First-principles data

Crystal & Symmetry & Method & Result \\
\hline
GaAl5Te6 & Cm & r2SCAN+rVV10 & hole conductivity effective mass (directional harmonic mean) 0.337 m₀ \\
NiCoZr2Si2 & Pmc21 & PET-OMat-S (machine-learned potential) & enthalpy of formation -0.88 eV atom⁻¹ \\